DFT results

1. Ni5LiP [P4/mmm]: LDA+SOC electronic density of states near the Fermi level (within about 0.2 eV) 1.117 states/eV per atom, largest local magnetic moment (spin contribution) 0.002 μ_B
2. MoCu2Al [P4/mmm]: r²SCAN electronic density of states near the Fermi level (within about 0.2 eV) 0.268 states/eV per atom, Fermi-surface average of v_F 6.782 10⁵ m/s
3. Pt3Cu5 [Cmmm]: r²SCAN electronic density of states near the Fermi level (within about 0.2 eV) 0.527 states/eV per atom
4. CrAs2Se6 [R3], +1.6% biaxial strain in the (0001) plane: LDA (remark: doubtful: the run may have ended in a false, metastable or unconverged electronic or spin state) electronic density of states near the Fermi level (within about 0.2 eV) 1.131 states/eV per atom, largest local magnetic moment (spin contribution) 0.000 μ_B
5. MoReS3Se [P3m1], at 4 GPa: LDA electronic density of states near the Fermi level (within about 0.2 eV) 0.570 states/eV per atom, largest local magnetic moment (spin contribution) 0.000 μ_B
6. HfPd2In [P4/mmm]: HSE06 electronic density of states near the Fermi level (within about 0.2 eV) 0.339 states/eV per atom, Fermi-surface average of v_F 5.414 10⁵ m/s
7. ScRhGe [P-62m], +1.6% uniaxial strain along [11-20]: WC electronic density of states near the Fermi level (within about 0.2 eV) 0.436 states/eV per atom
8. Sc2FeRu3C2P2 [Cm], -0.8% biaxial strain in the (100) plane: vdW-DF2 electronic density of states near the Fermi level (within about 0.2 eV) 0.419 states/eV per atom